Computed values

CaMg4ZnP4 (space group P3m1) by hybrid DFT (HSE06) => theoretical VBM–CBM gap 1.93 eV
NiMn(BO3)2 (space group R-3, no. 148) by r2SCAN+U => mean atomic volume 8.6 Å³ per atom
Ba2XeO6 (space group Fm-3m, no. 225) by DFT-PBE => mean atomic volume 16.5 Å³ per atom
K3W2Cl9 (space group P63/m) by HSEsol => E_form -1.44 eV per atom [experiment: formation enthalpy = -2355 kJ/mol (298 K, combustion and solution calorimetry)]